First-principles data

Crystal  Symmetry  Case  Theory  Remark  Result
InGaPSb  R3m  +2.4% uniaxial strain along [0001]  WC  -  electronic density of states near the Fermi level (within about 0.2 eV) 0.093 states/eV per atom; energy relative to the unstrained structure 4.622 meV atom⁻¹; uniaxial stress (tension positive) 2.190 GPa
monoclinic In₃AlNSb₃  Cm  -  TASK  -  electronic density of states near the Fermi level (within about 0.2 eV) 0.269 states/eV per atom
rhombohedral BaIr₂Ni  R3̄m  -  DFT (r2SCAN)  -  electronic density of states near the Fermi level (within about 0.2 eV) 0.795 states/eV per atom; ⟨vF⟩ 1.323 10⁵ m/s
orthorhombic ordered Mg₃Ga₀.₅Al₀.₅  Amm2  -  DFT-LDA  doubtful  electronic density of states near the Fermi level (within about 0.2 eV) 0.451 states/eV per atom
GeSi7C2  R3m  at 2 GPa  DFT (PBEsol)  -  electronic density of states near the Fermi level (within about 0.2 eV) 0.125 states/eV per atom
MgLu2C2  P-3m1  -  DFT (PBEsol)  -  electronic density of states near the Fermi level (within about 0.2 eV) 0.051 states/eV per atom
GaBiS4  Cmmm  -  DFT (r2SCAN)  -  electronic density of states near the Fermi level (within about 0.2 eV) 0.595 states/eV per atom
TaGeSi  F222  -  DFT (r2SCAN)  -  electronic density of states near the Fermi level (within about 0.2 eV) 0.252 states/eV per atom; polarization-averaged intraband plasma energy 3.776 eV; ρ × λ (directional average) 21.58 10⁻¹⁶ Ω m²
orthorhombic Hf₃CO₂  Immm  ε_biax = -2% in the (001) plane  DFT (PBEsol)  -  electronic density of states near the Fermi level (within about 0.2 eV) 0.284 states/eV per atom; energy relative to the unstrained structure 11.26 meV atom⁻¹; half-trace of the in-plane stress tensor (compression negative) -7.973 GPa
1T-SiTe2  P-3m1  -  DFT-LDA  -  electronic density of states near the Fermi level (within about 0.2 eV) 0.472 states/eV per atom; ⟨vF⟩ 5.794 10⁵ m/s
trigonal NiSe₂  P3̄m1  -  r2SCAN+D3(BJ)  -  electronic density of states near the Fermi level (within about 0.2 eV) 0.436 states/eV per atom; ⟨vF⟩ 4.900 10⁵ m/s
tetragonal RhCu₃Al₄  P4/mmm  -  hybrid DFT (HSE06)  -  electronic density of states near the Fermi level (within about 0.2 eV) 0.257 states/eV per atom
Ti2Pt  I4/mmm  -  WC  -  electronic density of states near the Fermi level (within about 0.2 eV) 0.601 states/eV per atom; ⟨vF⟩ 4.671 10⁵ m/s
tetragonal YTiSi  P4/nmm  -  DFT-LDA  -  electronic density of states near the Fermi level (within about 0.2 eV) 1.123 states/eV per atom
tetragonal CoPt₈  I4/mmm  ε_biax = +0.75% in the (001) plane  DFT (PBEsol)  -  electronic density of states near the Fermi level (within about 0.2 eV) 1.374 states/eV per atom; spin polarisation of the electronic states near the Fermi level -33.69 %; maximum site-projected spin moment 2.127 μ_B; energy relative to the unstrained structure 1.523 meV atom⁻¹; half-trace of the in-plane stress tensor (compression negative) 2.070 GPa
tetragonal LaNi₂B₂C  I4/mmm  -  DFT-LDA  -  electronic density of states near the Fermi level (within about 0.2 eV) 0.368 states/eV per atom